Al3C5Ta3 [P63/mmc], under uniaxial strain of -0.5% in the [1-100] direction; PBEsol; lattice parameter a 3.231 Å; c lattice constant 26.71 Å; crystallographic density Dx 9.379 g/cm³; average nearest-neighbour interatomic distance 2.077 Å; d_min(Al–first shell) 1.868 Å; longest Al–X distance (X = first-shell neighbor) 2.039 Å
ScCo8Ni3Ga4 [R-3m]; PBE; lattice parameter a 4.063 Å; c lattice constant 40.03 Å
Mo2Re [Fmmm], biaxial ε∥ = -2%, (001) plane; PBEsol; lattice parameter a 3.039 Å; unit-cell parameter b 4.319 Å; c lattice constant 13.48 Å; crystallographic density Dx 14.20 g/cm³; average nearest-neighbour interatomic distance 2.640 Å; d_min(Mo–first shell) 2.640 Å
Cd2O4Sn [Fd-3m]; PBE; lattice parameter a 9.308 Å; crystallographic density Dx 6.713 g/cm³; average nearest-neighbour interatomic distance 2.099 Å [experiment: a = 9.206 Å (cubic spinel)]
LuFeIn3 [P4/mmm]; PBE; lattice parameter a 6.851 Å; c lattice constant 6.778 Å
GeNiPtSi [Pm], biaxial ε∥ = -0.5%, (010) plane; PBE; lattice parameter a 5.446 Å; unit-cell parameter b 3.577 Å; c lattice constant 5.968 Å; crystallographic density Dx 10.13 g/cm³; average nearest-neighbour interatomic distance 2.381 Å; d_min(Pt–first shell) 2.435 Å
Ag2Au3Cu2In2 [P3m1]; PBEsol; lattice parameter a 4.523 Å; c lattice constant 8.436 Å; crystallographic density Dx 12.92 g/cm³; average nearest-neighbour interatomic distance 2.701 Å
Al2C2Nb3Ti [P3m1], biaxial ε∥ = -1.2%, (0001) plane; PBEsol; lattice parameter a 3.032 Å; c lattice constant 13.96 Å; crystallographic density Dx 6.043 g/cm³; average nearest-neighbour interatomic distance 2.314 Å; d_min(Nb–first shell) 2.152 Å; longest Nb–X distance (X = first-shell neighbor) 2.166 Å